At the r²SCAN+rVV10 level, Co₂MnAl₄ [I4mm] (remark: not the ground state; doubtful) shows a DOS within ~0.2 eV of EF of 0.610 states/eV per atom.
According to SCAN, Ta₂NbRu₃ [P4/mmm] (under 5 GPa) has a DOS within ~0.2 eV of EF of 0.647 states/eV per atom.
At the hybrid DFT (HSE06) level, TaTi₅Fe₂ [P4̄m2] shows a DOS within ~0.2 eV of EF of 0.848 states/eV per atom.
According to BLYP, Ca₂IrNi₃P₄ [P4̄m2] has a DOS within ~0.2 eV of EF of 0.585 states/eV per atom.
According to DFT (r2SCAN), Y₂Ni₂Ga₃ [C2/m] (+4.5% shear, axes [010] and [001]) has a DOS within ~0.2 eV of EF of 0.668 states/eV per atom, an energy difference ΔE with respect to the unstrained lattice of 8.164 meV atom⁻¹ and a shearing stress of 3.359 GPa.
According to WC, Hf₃RuC₂N₂ [R3̄m] (remark: doubtful: the k-mesh, or the interpolation on it, may be too coarse) has a DOS within ~0.2 eV of EF of 0.321 states/eV per atom.
According to HSEsol+SOC, Nb₆Mg₃Ag [Amm2] (lattice parameters set to Nb₆AgHg₃ values) has a DOS within ~0.2 eV of EF of 0.578 states/eV per atom.
At the hybrid DFT (HSE06) level, SrCuO₂ [Cmcm] (uniaxially strained by -1.2% along [001]) shows a DOS within ~0.2 eV of EF of 0.107 states/eV per atom.
At the hybrid DFT (HSE06) level, BaSnBi₂ [Cmcm] (+3% (100) biaxial strain) shows a DOS within ~0.2 eV of EF of 0.397 states/eV per atom.
At the rev-vdW-DF2 level, HfZrTiTe₆ [Cm] shows a DOS within ~0.2 eV of EF of 0.370 states/eV per atom.
At the WC level, AuNiP [P4/nmm] (on the lattice of RhNiP) shows a DOS within ~0.2 eV of EF of 0.548 states/eV per atom.
According to DFT (LDA), AuPt₅ [C2/m] (under 16 GPa) has a DOS within ~0.2 eV of EF of 1.386 states/eV per atom.
According to WC, B19 TiPt [Pmma] (+3% uniaxial strain along [010]) has a DOS within ~0.2 eV of EF of 1.170 states/eV per atom, a ⟨vF⟩ of 2.815 10⁵ m/s and a tension-positive uniaxial stress of 7.671 GPa.
At the r²SCAN+rVV10 level, CuBi [Pmma] (+2% (001) biaxial strain) (remark: doubtful) shows a DOS within ~0.2 eV of EF of 0.330 states/eV per atom.
At the DFT (PBEsol) level, CrMnPt₆ [P4/mmm] shows a DOS within ~0.2 eV of EF of 1.112 states/eV per atom, a degree of spin polarisation around EF of 48.38 %, a largest atomic spin magnetic moment of 3.715 μB, a magnetocrystalline anisotropy energy E_MCA (positive favors an easy axis) of 0.021 meV atom⁻¹, a MCA energy density (+ easy axis, − easy plane) of 0.229 MJ/m³ and an orbital magnetic moment μL of the most magnetic species of 0.058 μB.
At the DFT (r2SCAN) level, Ni₇Pb [P6̄m2] shows a DOS within ~0.2 eV of EF of 1.350 states/eV per atom, a degree of spin polarisation around EF of -73.34 % and a largest atomic spin magnetic moment of 0.860 μB.
At the hybrid DFT (HSE06) level, ThCu₂Sb₂ [P3̄m1] (+2.25% (0001) biaxial strain) shows a DOS within ~0.2 eV of EF of 0.065 states/eV per atom.
At the DFT (LDA) level, Mg₃Co₄Ga [P4/mmm] (lattice parameters set to Mg₃Rh₄Ga values) shows a DOS within ~0.2 eV of EF of 1.434 states/eV per atom, a degree of spin polarisation around EF of -58.22 % and a largest atomic spin magnetic moment of 0.765 μB.
At the DFT (r2SCAN) level, Ti2Cu3Ag3 [Pmm2] (+2.4% biaxial strain in the (001) plane, other dimensions held) shows a DOS within ~0.2 eV of EF of 0.710 states/eV per atom, an energy difference ΔE with respect to the unstrained lattice of 14.40 meV atom⁻¹ and a mean biaxial stress (tension positive) of 6.299 GPa.
According to hybrid DFT (HSE06), blue gold (AuIn₂) (uniaxially strained by -0.75% along [111]) has a DOS within ~0.2 eV of EF of 0.304 states/eV per atom and a ⟨vF⟩ of 13.74 10⁵ m/s.
At the OFR2 level, NbMoS4 [R3m] (at 4.5 GPa) (remark: doubtful: the average over energy may be far from the value at the Fermi level itself, and can even change the other way) shows a DOS within ~0.2 eV of EF of 0.428 states/eV per atom.
At the DFT (r2SCAN) level, layered perovskite Sr2MoO4 [I4/mmm] (-1% uniaxial strain along [001]) shows a DOS within ~0.2 eV of EF of 0.359 states/eV per atom, an energy difference ΔE with respect to the unstrained lattice of 1.059 meV atom⁻¹ and a tension-positive uniaxial stress of -2.119 GPa.
At the vdW-DF3-opt1 level, Tl₂WBr₆ [Fm3̄m] (-3% biaxial strain in (111), no Poisson relaxation) shows a DOS within ~0.2 eV of EF of 0.915 states/eV per atom, an energy difference ΔE with respect to the unstrained lattice of 11.20 meV atom⁻¹ and a mean biaxial stress (tension positive) of -2.315 GPa.
According to HSE06+D3(BJ), 1T-ZrTe2 [P-3m1] (+2% uniaxial strain along [11-20], other dimensions held) has a DOS within ~0.2 eV of EF of 0.105 states/eV per atom.